Relaxed structures from a DFT study of a Ga vacancy near the interface of SiO2 on GaN(1-100)

They can include metastable forms and reference structures, such as a clean host or a free molecule. Learned potentials proposed many of the starting structures, and made any amorphous part.

A periodic cell (Ga79H4N80O70Si35, charge -3), relaxed in r2SCAN:
268
Lattice="12.7344 0 0 0 10.3688 0 -0.7418 0.9081 25.2844" pbc="T T T"
Ga 10.108 2.664 0.254
N 10.756 4.627 0.347
N 4.559 4.886 0.637
Ga 1.387 8.033 0.615
N 10.917 9.82 0.643
N 1.538 10.005 0.556
Ga 1.44 2.763 0.672
N 1.391 4.734 0.651
N 7.678 4.741 0.736
Ga 10.933 7.89 0.665
Ga 7.751 8.065 0.679
Ga 4.577 8.109 0.792
N 4.697 10.057 0.787
Ga 4.691 2.921 0.853
N 7.78 10.04 0.906
Ga 12.416 5.282 1.419
Ga 12.535 0.306 1.455
Ga 9.257 5.338 1.539
N -0.03 2.149 1.629
Ga 6.198 5.437 1.648
Ga 2.956 5.478 1.582
N 9.342 7.315 1.648
N 12.548 7.285 1.571
Ga 3.044 0.319 1.658
N 3.036 2.255 1.676
N 2.935 7.429 1.66
N 6.16 7.412 1.69
Ga 9.415 0.205 1.778
Ga 6.231 0.363 1.819
N 6.086 2.203 1.842
N 9.803 1.987 1.929
N 12.492 4.753 3.349
Ga 12.497 2.768 3.365
N 2.968 4.81 3.438
N 9.343 4.77 3.444
Ga 12.527 7.98 3.39
N 12.539 9.936 3.374
Ga 2.981 2.838 3.483
Ga 9.383 2.808 3.481
Ga 6.197 2.856 3.529
N 6.146 4.82 3.517
Ga 9.357 7.949 3.47
Ga 2.949 8.033 3.479
Ga 6.168 8.02 3.507
N 2.992 9.988 3.484
N 9.367 9.878 3.592
N 6.177 9.955 3.611
Ga 1.36 0.257 4.327
Ga 1.339 5.41 4.304
Ga 10.945 5.389 4.329
Ga 7.789 0.236 4.441
Ga 10.98 0.239 4.358
Ga 4.571 0.278 4.419
N 1.382 2.202 4.414
Ga 4.547 5.442 4.384
Ga 7.765 5.412 4.38
N 10.971 7.339 4.404
N 1.362 7.367 4.406
N 4.541 7.393 4.429
N 7.759 7.355 4.44
N 4.556 2.221 4.481
N 7.792 2.188 4.473
N 10.992 2.179 4.489
Ga 1.375 2.831 6.208
N 1.365 4.793 6.201
N 10.944 4.786 6.229
Ga 1.375 8.019 6.221
Ga 4.55 8.029 6.244
Ga 7.763 8.017 6.242
Ga 10.964 8.009 6.213
N 1.381 9.972 6.213
N 10.965 9.957 6.245
Ga 4.562 2.848 6.26
Ga 7.778 2.831 6.258
Ga 10.962 2.828 6.252
N 4.558 4.805 6.258
N 7.764 4.787 6.258
N 4.556 9.976 6.273
N 7.767 9.965 6.3
Ga -0.21 5.429 7.136
Ga 2.95 5.438 7.122
Ga 6.166 5.433 7.138
Ga 9.362 5.424 7.142
Ga -0.192 10.608 7.141
Ga 2.957 10.618 7.137
Ga 6.157 10.617 7.146
Ga 9.377 10.609 7.144
N -0.192 2.191 7.197
N 2.963 2.201 7.173
N 6.171 2.202 7.186
N 9.365 2.194 7.214
N -0.188 7.38 7.215
N 2.955 7.391 7.209
N 6.149 7.384 7.179
N 9.372 7.376 7.168
Ga -0.212 2.84 8.987
Ga 2.965 2.844 8.964
Ga 6.171 2.848 8.987
Ga 9.348 2.839 9.02
N -0.215 4.798 9.009
N 2.954 4.803 8.986
N 6.171 4.801 9.007
N 9.357 4.79 9.015
Ga -0.176 8.023 9.042
Ga 2.959 8.032 9.041
Ga 6.145 8.025 8.993
Ga 9.375 8.024 8.974
N -0.196 9.969 9.006
N 2.961 9.977 8.997
N 6.148 9.974 8.997
N 9.36 9.977 9.008
N 1.38 2.183 9.884
N 4.571 2.193 9.883
Ga 4.559 5.448 9.868
Ga 7.77 5.415 9.925
Ga 10.934 5.419 9.944
Ga 1.373 5.461 9.906
N 7.767 7.367 9.869
Ga 1.386 10.588 9.93
Ga 4.553 10.602 9.899
Ga 7.743 10.631 9.867
Ga 10.953 10.615 9.904
N 7.744 2.217 9.971
N 10.94 2.206 9.963
N 4.55 7.398 9.991
N 10.958 7.373 9.961
N 1.406 7.405 10.093
Ga 1.382 2.877 11.642
Ga 7.774 8.043 11.64
Ga 4.553 2.855 11.663
N 1.36 4.841 11.732
N 4.561 4.813 11.688
N 4.532 9.967 11.738
N 7.723 9.988 11.684
N 10.952 9.961 11.739
Ga 7.717 2.842 11.811
Ga 10.943 2.854 11.78
N 7.785 4.785 11.805
N 10.908 4.803 11.817
Ga 4.574 8.032 11.838
Ga 10.958 8.012 11.767
N 1.389 9.939 11.773
Ga 1.409 8.017 12.002
N 2.954 2.236 12.537
N -0.158 2.153 12.627
N 6.251 7.344 12.621
Ga 9.327 10.592 12.593
N 6.09 2.149 12.733
N 9.339 2.157 12.659
Ga 2.984 5.42 12.653
Ga 6.148 5.385 12.65
N 9.321 7.429 12.659
Ga -0.199 10.549 12.698
Ga 2.963 10.621 12.723
Ga 6.134 10.554 12.665
Ga -0.215 5.373 12.755
Ga 9.34 5.445 12.803
N -0.242 7.327 12.921
N 3.104 7.37 13.124
H 9.365 2.431 13.643
Si 2.896 2.874 14.171
O 5.991 4.421 14.194
O 2.884 4.461 14.165
O 6.095 9.55 14.201
O 9.17 9.785 14.199
H 2.89 10.304 14.205
Si 0.037 2.766 14.252
Si 5.758 2.848 14.329
O -0.199 4.347 14.272
Si 6.373 7.976 14.261
Si 9.22 8.189 14.258
O -0.223 9.619 14.287
Si 12.151 8.077 14.52
O 9.433 5.026 14.587
O 1.509 2.317 14.804
O 4.274 2.373 14.841
Si 3.631 7.471 14.892
O 7.831 7.614 14.903
O 5.217 7.088 14.968
O 10.604 7.759 14.954
O 11.652 1.916 15.055
O 6.677 2.156 15.431
O 3.668 8.909 15.688
O 0.159 7.378 15.77
O 2.86 6.435 15.864
Si 9.338 4.703 16.157
O 7.879 4.14 16.539
Si 11.345 2.279 16.595
O 10.35 3.517 16.584
Si 7.248 2.7 16.838
O 8.223 1.476 17.161
O 9.62 5.873 17.229
O 0.001 2.714 17.275
Si 3.891 9.158 17.291
O 10.751 1.012 17.395
Si 0.089 7.576 17.392
Si 2.787 6.404 17.498
O 0.391 9.155 17.59
O 2.79 10.291 17.66
O 1.241 6.576 17.944
O 3.625 7.705 17.972
O 5.292 9.609 17.989
O 6.25 2.944 18.063
Si 9.346 1.068 18.207
O 3.417 5.089 18.185
O 11.477 7.263 18.208
Si 1.435 9.981 18.499
Si 10.101 6.513 18.632
Si 0.409 2.501 18.825
O 9.018 10.009 18.8
O 0.804 0.963 19.066
O 1.621 3.472 19.098
O 8.92 7.5 19.109
O 9.408 2.23 19.326
O 4.113 2.774 19.375
Si 3.085 4.011 19.37
Si 5.704 2.541 19.528
Si 5.631 9.821 19.597
O 1.834 8.998 19.683
O 6.033 0.996 19.811
O 11.93 2.923 19.774
Si 8.562 8.88 19.849
O 10.371 5.556 19.922
O 6.945 8.965 20.043
Si 10.577 2.368 20.454
O 4.312 9.522 20.501
O 6.345 3.382 20.739
O 3.095 4.633 20.843
O 3.313 7.172 20.801
Si 2.923 8.717 20.831
O 10.878 0.871 20.936
O 8.107 5.257 21.176
O 5.435 5.768 21.232
O 9.462 9.049 21.191
Si 9.713 5.055 21.347
O 10.06 3.471 21.492
Si 6.631 4.727 21.613
Si 3.843 5.865 21.557
O -0.616 8.972 21.726
Si 10.753 9.864 21.794
O 2.097 9.048 22.154
O 10.339 5.771 22.67
Si 0.615 9.259 22.798
O 3.364 5.869 23.099
O 0.433 10.858 23.071
O 6.57 4.533 23.205
O 10.609 10.344 23.303
O 2.772 0.915 23.782
O 8.189 6.419 23.796
O 8.299 11.062 23.837
O 5.638 1.128 23.944
O 5.591 6.714 24.02
Si 9.775 6.419 24.09
O 0.524 8.399 24.148
Si 1.218 1.273 24.237
Si 9.848 0.974 24.3
O 10.305 2.51 24.323
O 0.903 2.832 24.332
Si 6.835 5.722 24.334
O 10.315 7.891 24.348
Si 4.025 6.638 24.376
Si 4.127 1.445 24.506
O 4.001 3.035 24.52
O 3.525 8.148 24.501
H 7.021 8.676 24.468
Si 7.104 1.461 24.649
O 7.633 2.948 24.851
H 0.682 5.994 24.975

A periodic cell (Ga79H4N80O70Si35, charge -3), relaxed in r2SCAN:
268
Lattice="12.7344 0 0 0 10.3688 0 -0.7418 0.9081 25.2844" pbc="T T T"
N 10.898 4.894 0.45
N 4.582 4.833 0.627
Ga 10.929 7.91 0.625
Ga 1.366 8.052 0.608
N 10.839 9.855 0.629
N 1.463 10.021 0.565
Ga 1.348 2.779 0.677
N 7.717 4.597 0.702
N 1.404 4.742 0.672
Ga 7.76 8 0.707
Ga 4.607 2.861 0.794
Ga 4.552 8.062 0.807
N 4.619 10.011 0.829
Ga 7.812 2.667 0.948
N 7.695 9.947 0.895
Ga 12.445 0.325 1.407
Ga 12.439 5.368 1.439
Ga 9.4 5.301 1.527
Ga 6.192 5.404 1.647
Ga 2.956 5.466 1.579
N 9.328 7.293 1.648
N 12.56 7.362 1.587
Ga 9.372 0.233 1.697
Ga 2.956 0.304 1.666
N -0.036 2.122 1.702
N 3.014 2.242 1.677
N 2.922 7.413 1.664
N 6.151 7.35 1.693
Ga 6.17 0.278 1.815
N 6.111 2.209 1.824
N 9.285 2.071 1.852
Ga 12.502 2.806 3.384
N 2.97 4.807 3.441
N 12.507 4.781 3.376
Ga 9.351 7.962 3.448
Ga 12.521 8.01 3.394
N 12.511 9.952 3.386
Ga 2.95 2.841 3.481
Ga 9.372 2.795 3.513
N 6.152 4.793 3.506
N 9.344 4.761 3.451
Ga 2.93 8.027 3.481
Ga 6.161 7.998 3.509
N 9.349 9.898 3.547
N 2.954 9.983 3.493
Ga 6.16 2.835 3.59
N 6.147 9.947 3.609
Ga 1.322 0.266 4.329
Ga 1.34 5.422 4.32
Ga 10.946 5.404 4.33
Ga 7.782 0.237 4.426
Ga 10.959 0.219 4.353
Ga 4.533 0.253 4.427
N 1.375 2.21 4.434
N 10.965 2.17 4.45
Ga 4.544 5.439 4.381
Ga 7.776 5.411 4.378
N 1.356 7.375 4.418
N 4.534 7.388 4.428
N 7.752 7.356 4.435
N 10.957 7.352 4.402
N 4.535 2.203 4.467
N 7.747 2.186 4.513
Ga 1.367 2.839 6.222
Ga 10.941 2.827 6.231
N 1.365 4.798 6.213
N 10.936 4.785 6.226
Ga 1.365 8.025 6.226
Ga 4.541 8.024 6.247
Ga 7.755 8.015 6.24
Ga 10.952 8.012 6.21
N 1.365 9.977 6.219
N 10.945 9.961 6.244
Ga 4.549 2.843 6.261
Ga 7.755 2.835 6.285
N 4.555 4.8 6.25
N 7.756 4.79 6.258
N 4.541 9.973 6.275
N 7.752 9.962 6.288
Ga 2.947 5.44 7.127
Ga 6.16 5.435 7.14
Ga 9.356 5.425 7.143
Ga 12.516 5.431 7.136
Ga -0.209 10.61 7.14
Ga 2.94 10.617 7.141
Ga 6.146 10.614 7.144
Ga 9.359 10.609 7.143
N 2.956 2.201 7.175
N 6.148 2.2 7.198
N 9.353 2.195 7.211
N 12.52 2.195 7.184
N -0.2 7.383 7.214
N 2.949 7.392 7.211
N 6.14 7.385 7.178
N 9.362 7.376 7.167
Ga -0.226 2.843 8.981
Ga 2.96 2.846 8.968
Ga 6.158 2.85 8.996
Ga 9.342 2.841 9.021
N -0.222 4.8 9.008
N 2.951 4.805 8.987
N 6.164 4.804 9.008
N 9.35 4.792 9.014
Ga -0.185 8.025 9.041
Ga 2.952 8.034 9.044
Ga 6.138 8.027 8.994
Ga 9.367 8.025 8.973
N -0.208 9.972 9.003
N 2.953 9.979 8.999
N 6.139 9.975 8.994
N 9.348 9.979 9.004
N 1.368 2.187 9.878
N 4.561 2.194 9.888
Ga 7.765 5.417 9.927
Ga 10.928 5.421 9.945
Ga 1.366 5.463 9.906
Ga 4.554 5.452 9.871
N 7.76 7.37 9.868
Ga 1.376 10.591 9.928
Ga 4.545 10.604 9.901
Ga 7.733 10.634 9.867
Ga 10.943 10.617 9.903
N 7.737 2.221 9.97
N 10.932 2.208 9.962
N 4.544 7.402 9.991
N 10.949 7.375 9.959
N 1.398 7.407 10.09
Ga 1.376 2.88 11.64
Ga 7.769 8.047 11.64
Ga 4.549 2.859 11.667
N 1.357 4.843 11.731
N 4.558 4.817 11.689
N 4.527 9.972 11.737
N 7.717 9.992 11.682
N 10.945 9.964 11.735
Ga 7.713 2.846 11.813
Ga 10.94 2.857 11.782
N 7.783 4.789 11.806
N 10.905 4.805 11.814
Ga 4.57 8.037 11.839
Ga 10.952 8.015 11.766
N 1.383 9.943 11.768
Ga 1.403 8.021 12
N 2.949 2.24 12.536
N -0.161 2.156 12.628
N 6.247 7.349 12.619
Ga 9.322 10.595 12.592
N 6.088 2.154 12.732
N 9.335 2.16 12.659
Ga 2.98 5.425 12.654
Ga 6.145 5.391 12.65
N 9.316 7.433 12.657
Ga -0.205 10.554 12.694
Ga 2.956 10.625 12.721
Ga 6.13 10.559 12.665
Ga -0.219 5.373 12.757
Ga 9.34 5.449 12.807
N -0.247 7.329 12.914
N 3.099 7.378 13.118
H 9.36 2.432 13.644
Si 2.898 2.878 14.171
O 5.988 4.428 14.192
O 2.888 4.464 14.164
O 6.093 9.554 14.2
O 9.162 9.789 14.197
H 2.88 10.305 14.202
Si 0.039 2.764 14.257
Si 5.76 2.854 14.33
O -0.198 4.345 14.27
Si 6.37 7.981 14.26
Si 9.216 8.193 14.258
O -0.226 9.621 14.278
Si 12.149 8.081 14.514
O 9.462 5.041 14.588
O 1.514 2.32 14.805
O 4.277 2.374 14.837
Si 3.628 7.485 14.887
O 7.827 7.615 14.9
O 10.602 7.766 14.949
O 5.211 7.094 14.962
O 11.674 1.903 15.068
O 6.687 2.172 15.428
O 3.672 8.923 15.683
O 0.162 7.381 15.756
O 2.85 6.45 15.851
Si 9.371 4.708 16.159
O 7.899 4.164 16.523
Si 11.363 2.268 16.609
O 10.365 3.502 16.567
Si 7.274 2.722 16.827
O 8.256 1.506 17.142
O 9.679 5.857 17.241
O 0.012 2.711 17.299
Si 3.901 9.169 17.289
O 10.766 1.004 17.41
Si 0.097 7.602 17.377
Si 2.786 6.417 17.485
O 0.421 9.179 17.551
O 2.807 10.306 17.662
O 1.242 6.596 17.935
O 3.642 7.708 17.959
O 5.3 9.632 17.982
O 6.275 2.966 18.052
Si 9.354 1.085 18.214
O 3.41 5.091 18.156
O 11.479 7.33 18.188
Si 1.449 9.983 18.492
Si 10.125 6.55 18.633
O 8.978 10.033 18.788
Si 0.42 2.493 18.851
O 8.9 7.514 19.046
O 0.82 0.953 19.085
O 1.648 3.451 19.116
O 9.423 2.256 19.32
O 4.16 2.819 19.399
Si 3.102 4.028 19.36
Si 5.75 2.573 19.526
Si 5.633 9.853 19.592
O 1.847 8.968 19.652
O 6.06 1.024 19.81
O 11.948 2.911 19.806
Si 8.544 8.88 19.821
O 10.445 5.655 19.951
O 6.926 8.966 20.034
Si 10.573 2.385 20.479
O 4.297 9.586 20.484
O 6.426 3.426 20.718
O 3.109 4.696 20.812
Si 2.919 8.768 20.835
O 10.831 0.876 20.946
O 3.358 7.236 20.878
O 8.169 5.367 21.13
O 5.48 5.794 21.205
O 9.45 9.02 21.151
Si 9.775 5.128 21.369
O 10.063 3.537 21.457
Si 3.891 5.89 21.543
Si 6.719 4.792 21.554
O 12.092 8.986 21.718
Si 10.707 9.859 21.802
O 2.062 9.139 22.124
O 10.366 5.819 22.71
Si 0.575 9.298 22.788
O 3.466 5.814 23.101
O 0.326 10.888 23.078
O 6.719 4.65 23.156
O 10.492 10.29 23.299
O 8.214 11.026 23.809
O 2.647 11.215 23.819
O 8.278 6.577 23.907
O 5.428 11.044 23.875
O 5.638 6.764 24.09
O 0.563 8.431 24.138
Si 9.797 1.058 24.229
O 10.302 2.504 24.152
Si 9.896 6.489 24.166
Si 1.112 1.286 24.251
Si 6.93 5.823 24.267
O 10.411 7.998 24.279
O 0.91 2.861 24.355
Si 4.056 6.616 24.381
Si 6.877 1.145 24.541
Si 4.037 1.283 24.494
O 4.057 2.881 24.521
O 3.514 8.106 24.509
H 7.019 8.66 24.489
O 6.871 2.719 24.668
H 0.678 5.992 24.992

A periodic cell (Ga79H4N80O70Si35, charge -3), relaxed in r2SCAN:
268
Lattice="12.7344 0 0 0 10.3688 0 -0.7418 0.9081 25.2844" pbc="T T T"
N 10.902 4.869 0.474
N 1.444 10.085 0.467
N 4.593 4.858 0.634
Ga 1.328 8.118 0.617
N 10.753 9.767 0.625
Ga 1.447 2.845 0.662
N 7.721 4.6 0.719
N 1.433 4.794 0.658
Ga 10.937 7.848 0.697
Ga 7.77 8.007 0.708
Ga 12.283 0.683 0.767
Ga 4.638 2.886 0.808
Ga 4.544 8.091 0.804
N 4.602 10.04 0.8
N 7.695 9.963 0.873
Ga 7.829 2.678 0.999
Ga 12.457 5.349 1.466
Ga 2.902 0.324 1.647
Ga 9.403 5.289 1.556
Ga 2.968 5.513 1.588
N 12.574 7.352 1.62
Ga 9.359 0.199 1.742
N 0.012 2.209 1.65
N 3.044 2.263 1.676
Ga 6.199 5.424 1.66
N 9.314 7.273 1.677
N 6.155 7.373 1.684
N 2.913 7.459 1.657
Ga 6.155 0.279 1.808
N 9.333 2.052 1.846
N 6.129 2.212 1.839
Ga 12.516 2.765 3.376
N 2.98 4.817 3.437
N 12.519 4.757 3.388
Ga 12.53 8.038 3.431
Ga 2.959 2.849 3.487
Ga 9.392 2.775 3.523
N 9.349 4.741 3.465
N 6.157 4.797 3.511
Ga 9.356 7.945 3.479
Ga 2.927 8.042 3.487
Ga 6.165 8.002 3.514
N 2.953 9.997 3.477
Ga 6.166 2.837 3.607
N 9.345 9.882 3.572
N 12.517 9.916 3.553
N 6.148 9.95 3.601
Ga 1.347 5.417 4.329
Ga 10.959 5.386 4.342
Ga 7.78 0.229 4.442
Ga 10.978 0.197 4.382
Ga 1.317 0.252 4.351
Ga 4.527 0.254 4.423
N 1.388 2.207 4.431
Ga 4.547 5.445 4.388
Ga 7.783 5.404 4.39
N 7.747 7.348 4.448
N 10.954 7.327 4.42
N 1.376 7.36 4.433
N 4.538 7.394 4.428
N 4.541 2.206 4.472
N 7.757 2.179 4.514
N 10.977 2.158 4.455
Ga 1.373 2.83 6.222
Ga 10.951 2.814 6.237
N 1.373 4.788 6.223
N 10.943 4.771 6.239
Ga 1.374 8.026 6.235
Ga 10.957 8.007 6.221
Ga 4.554 2.841 6.268
Ga 7.765 2.828 6.291
N 4.561 4.799 6.255
N 7.761 4.783 6.267
Ga 4.544 8.022 6.253
Ga 7.758 8.008 6.255
N 1.391 9.972 6.261
N 4.547 9.972 6.274
N 7.751 9.956 6.301
N 10.931 9.952 6.29
Ga -0.21 5.424 7.143
Ga 2.952 5.436 7.135
Ga 6.164 5.431 7.147
Ga -0.203 10.595 7.148
N -0.205 2.184 7.189
N 2.965 2.199 7.182
N 6.155 2.196 7.203
N 9.358 2.189 7.22
Ga 9.364 5.417 7.151
N -0.193 7.375 7.223
N 2.959 7.386 7.224
N 6.141 7.38 7.189
N 9.363 7.367 7.18
Ga 2.954 10.614 7.163
Ga 6.147 10.61 7.154
Ga 9.356 10.601 7.167
Ga -0.218 2.833 8.985
Ga 2.966 2.842 8.975
Ga 6.165 2.844 9.002
Ga 9.349 2.835 9.028
N -0.215 4.792 9.017
N 2.958 4.8 8.997
N 6.17 4.798 9.014
N 9.356 4.785 9.024
Ga -0.179 8.019 9.048
Ga 6.142 8.022 9.004
Ga 9.371 8.019 8.984
N -0.201 9.965 9.02
N 2.966 9.973 9.021
N 6.143 9.971 9.005
N 9.346 9.972 9.029
Ga 2.959 8.029 9.054
N 1.376 2.179 9.886
N 4.569 2.19 9.897
Ga 4.56 5.447 9.879
Ga 7.77 5.412 9.932
Ga 1.372 5.456 9.913
N 7.763 7.364 9.88
Ga 1.383 10.582 9.938
Ga 4.554 10.599 9.918
Ga 7.735 10.628 9.883
Ga 10.948 10.609 9.913
N 7.742 2.215 9.979
N 10.939 2.2 9.97
Ga 10.935 5.414 9.951
N 4.551 7.396 10.005
N 10.955 7.368 9.969
N 1.404 7.4 10.101
Ga 1.384 2.873 11.645
Ga 7.773 8.043 11.65
Ga 4.556 2.855 11.674
N 1.363 4.836 11.741
N 4.565 4.812 11.697
N 7.72 9.987 11.699
N 10.951 9.956 11.749
Ga 7.721 2.84 11.819
Ga 10.947 2.849 11.788
N 7.788 4.783 11.812
N 10.911 4.797 11.822
Ga 4.577 8.032 11.85
Ga 10.958 8.008 11.775
N 1.391 9.936 11.781
N 4.535 9.967 11.755
Ga 1.409 8.013 12.008
N 2.957 2.236 12.545
N -0.152 2.147 12.635
N 6.253 7.345 12.633
Ga 9.328 10.588 12.604
N 6.095 2.151 12.743
N 9.342 2.154 12.668
Ga 2.986 5.418 12.659
Ga 6.151 5.388 12.657
N 9.322 7.427 12.667
Ga -0.198 10.543 12.706
Ga 2.962 10.62 12.733
Ga 6.136 10.554 12.683
Ga -0.213 5.364 12.765
Ga 9.344 5.444 12.806
N -0.241 7.319 12.928
N 3.106 7.37 13.13
H 9.366 2.429 13.651
Si 2.908 2.875 14.178
O 5.994 4.43 14.201
O 2.896 4.462 14.173
O 6.101 9.549 14.219
O 9.171 9.781 14.21
H 2.882 10.309 14.216
Si 0.051 2.754 14.261
Si 5.767 2.856 14.337
O -0.2 4.333 14.281
Si 6.376 7.975 14.274
Si 9.222 8.185 14.267
O -0.218 9.61 14.291
Si 12.153 8.07 14.526
O 9.454 5.031 14.588
O 1.525 2.318 14.816
O 4.286 2.373 14.848
Si 3.633 7.474 14.894
O 7.834 7.609 14.914
O 5.217 7.09 14.978
O 10.606 7.755 14.961
O 11.699 1.877 15.075
O 6.696 2.18 15.439
O 3.669 8.915 15.686
O 0.161 7.373 15.777
O 2.856 6.442 15.866
Si 9.374 4.69 16.154
O 10.34 3.458 16.541
O 7.898 4.176 16.55
Si 11.369 2.252 16.605
Si 7.274 2.73 16.839
O 8.253 1.51 17.155
O 9.737 5.817 17.241
O 0 2.73 17.309
Si 3.902 9.168 17.287
O 10.775 0.995 17.42
Si 0.101 7.596 17.395
Si 2.794 6.416 17.498
O 0.417 9.175 17.568
O 2.808 10.306 17.66
O 1.251 6.595 17.953
O 3.646 7.712 17.969
O 5.303 9.635 17.976
O 6.273 2.966 18.065
Si 9.358 1.074 18.21
O 3.418 5.092 18.177
O 11.491 7.319 18.225
Si 1.452 9.988 18.494
Si 10.141 6.517 18.638
O 8.988 10.007 18.756
Si 0.42 2.503 18.855
O 8.89 7.469 19.011
O 0.821 0.963 19.079
O 1.643 3.465 19.133
O 9.423 2.234 19.333
O 4.151 2.799 19.397
Si 3.106 4.022 19.373
Si 5.743 2.563 19.533
Si 5.642 9.844 19.583
O 1.854 8.986 19.662
O 6.066 1.015 19.815
O 11.948 2.91 19.819
Si 8.55 8.843 19.772
O 10.443 5.623 19.968
O 6.939 8.953 20.011
Si 10.579 2.367 20.48
O 4.318 9.563 20.486
O 6.405 3.42 20.732
O 3.135 4.674 20.833
Si 2.932 8.759 20.833
O 10.842 0.856 20.943
O 3.345 7.218 20.858
O 8.177 5.33 21.144
O 9.49 8.961 21.083
O 5.491 5.811 21.196
Si 9.78 5.098 21.388
O 10.07 3.494 21.502
Si 3.902 5.891 21.544
Si 6.709 4.79 21.559
O -0.601 8.971 21.687
Si 10.732 9.805 21.736
O 2.091 9.125 22.134
O 10.37 5.779 22.738
Si 0.6 9.313 22.775
O 0.354 10.916 23.012
O 3.492 5.832 23.105
O 6.697 4.661 23.161
O 10.44 10.182 23.235
O 2.694 0.905 23.733
O 8.245 11.19 23.746
O 8.289 6.554 23.914
O 5.463 11.105 23.857
O 5.659 6.789 24.11
O 0.552 8.477 24.14
Si 9.81 0.883 24.242
Si 1.16 1.325 24.177
Si 9.903 6.471 24.195
O 0.95 2.904 24.319
Si 6.931 5.822 24.283
O 10.425 7.972 24.321
O 10.735 2.174 24.369
Si 4.072 6.637 24.389
Si 6.892 1.208 24.546
Si 4.056 1.323 24.476
O 4.088 2.92 24.526
O 3.525 8.125 24.505
H 7.102 8.694 24.482
O 6.917 2.777 24.691
H 0.698 6.076 24.992
